Simulation summary

Q: What does PBEsol on r2SCAN+rVV10 geometries give for a substrate-free ZrO$_{2}$ film 2 cation layers thick, cut parallel to the (001) plane of the tetragonal P42/nmc crystal (Miller indices referred to a 3.6 × 3.6 × 5.2 Å cell, 2 H$_{2}$O adsorbed per 26 Å² surface cell on each side) (remark: not checked against measurements; it may have no barrier to the lower form; only metastable)?
A: The relative energy (references: bulk monoclinic P21/c and free H$_{2}$O, 0 K) is -16.7 meV per cation.